Simulation summary

Compound	Space group	Method	Result
bismuth manganese tin oxide (BiMn2SnO6)	P1, no. 1	r2SCAN+U	TN 77 K; mean-field transition temperature TMF 117 K; Curie–Weiss temperature 15 K; energy span of the magnon dispersion 22 meV; maximum spin-wave velocity 3.6 km/s; lowest magnon velocity 2.0 km/s
La4SnBiO	Cmcm	r2SCAN+rVV10	2p orbital population per O atom (occupied states) 4.7; occupied O 2p band centre relative to EF -5.11 eV
lanthanum nickel germanide (LaNi2Ge2)	P4/nmm, no. 129	r2SCAN meta-GGA	DOS at EF 0.65 per eV per atom
Y-Sc-Pt compound Y5Sc4Pt4	I4/m, no. 87	r2SCAN meta-GGA	C16 -2.5 GPa